First-principles data

formula	symmetry	system	theory	remark	result	observed
ordered CrSn₀.₅Ge₁.₅	Amm2, No. 38	-	DFT (PBEsol)	doubtful: it relaxed to a cell whose proportions differ from the given one's by over 8%	energy of formation 0.11 eV/atom	-
WO3	Pbcn	-	M08-SO	-	calculated smallest direct gap 5.827 eV	WO3 (P21/c): smallest direct gap 3.5 eV (direct optical gap, photoelectrochemical)
In₅GaSb₅As	P3m1, No. 156	-	MACE-MPA-0 (machine-learned potential)	-	volume 34.0 Å³/atom	-
Cu₂HgGeTe₂SSe	Cm, No. 8	ε_[001] = +2.4%, uniaxial	DFT (PBEsol)	without LO-TO splitting	top optical phonon 294 cm-1	-
Ag₄CaBi₂	R-3m, No. 166	-	vdW-DF-cx	-	calculated band gap 0.00 eV	-
ScZnRhO4	Imma	-0.75% biaxial strain in the (100) plane	evGW0@r2SCAN	-	calculated band gap 2.53 eV	-
ordered Cs₀.₅Rb₀.₅VN₂	F-43m, No. 216	ε_[110] = +1%, uniaxial	PET-OMAD-S (machine-learned potential)	-	lowest optical phonon at the zone centre (negative if imaginary) 40.58 cm⁻¹	-
HfTiGe	I4/mmm, No. 139	-	HSE12s	-	volume 17.7 Å³/atom	-
D022-Mn₃Ga	-	-	PBEsol+SOC	-	net moment 0.45 μB/atom	saturation moment per atom 0.1 μB (D0_22)
BiSbAlS₄I	Cm, No. 8	-	rVV10	-	bulk modulus 31 GPa	-
LaAg₂Al₂	I4/mmm, No. 139	ε_[110] = +2%, uniaxial	r2SCAN+D3(BJ)+SOC	-	volume 21.2 Å³/atom	-
ThGeSe	I4/mmm	-	TPSS	-	density of states within about 0.4 eV of the Fermi level 0.224 states/eV per atom	-
PbHfSe3	P-1	-	HSE06 hybrid DFT	-	energy of formation -1.04 eV/atom	-
ScCo₂Sn	Fm-3m, No. 225	under biaxial strain of +1.5% in the (001) plane	DFT-LDA	-	net moment 0.26 μB/atom	unstrained ScCo2Sn (Fm-3m): saturation moment per atom 0.255 μB (at 4.2 or 5 K)
Be₄Se₃O	P-43m, No. 215	-	r2SCAN+D4	-	volume 14.0 Å³/atom	-
SrMg₅N₂Sb₂	I4/mmm, No. 139	-	rSCAN	doubtful: it includes the strain energy of another functional's geometry	energy of formation -0.76 eV/atom	-
MgSb2F8	C2/m	-	r2SCAN+D4+SOC	doubtful	mean electron mass 1.58 m_e	-
Zr₃As₄	I-43d, No. 220	-	DFT (PBEsol)	without LO-TO splitting	top optical phonon 237 cm-1	-
Ta₃Ni	Pm-3n, No. 223	-	HSE06 hybrid DFT	-	volume 16.3 Å³/atom	-
SbBr₃	P-1, No. 2	-	HSE06+D3(BJ)	without LO-TO splitting	top optical phonon 234 cm-1	-
Si₂GeS₆	Fdd2, No. 43	-	DFT-LDA	doubtful	hole mass (harmonic mean over directions) 1.749 m_e	-
Zr₃InB	Pm-3m, No. 221	-	DFT (PBEsol)	-	volume 19.7 Å³/atom	-
Ir₂B₃	P6₃/mmc, No. 194	-	SCAN	-	energy of formation -0.14 eV/atom	-
Ca2CuGa	Fm-3m	-	DFT (PBEsol)	-	elastic Debye temperature 285.4 K	-